Computed values

Task: estimate the HSE06 on r2SCAN geometries result for an O atom (bonded to 1 Ga and 2 Zn; 3.87 Å from the defect) at an O vacancy holding two H (charge +2; as one H on metal and a hydroxyl; the missing O was bonded to 2 Ga and 1 Zn; nearest metals Ga at 1.7 Å, Ga at 1.9 Å, Zn at 2.3 Å, Zn at 2.7 Å and Ga at 3.4 Å) in amorphous Ga-Zn oxide (Ga:Zn = 1:1) (remark: such values missed their lab check; a learned potential made the glass).
Answer: quadrupole coupling C_Q of ¹⁷O 5.38 MHz

Q: What does LAK on r2SCAN geometries give for an O atom (neighbours Ga at 1.88 Å (which has 5 O), In at 2.07 Å (5 O), In at 2.22 Å (6 O); 3.53 Å from the defect) at an O vacancy (charge +2; the missing O was bonded to 2 In and 1 Ga; nearest metals Ga at 2.6 Å, In at 2.6 Å, In at 2.8 Å, In at 3.2 Å and In at 3.4 Å) in amorphous indium gallium oxide with an atomic In:Ga ratio of 2:1 (remark: such values missed their lab check; a learned potential made the glass; includes a lasting rearrangement of the glass)?
A: The quadrupole coupling C_Q of ¹⁷O is 4.30 MHz and the field-gradient asymmetry η is 0.56.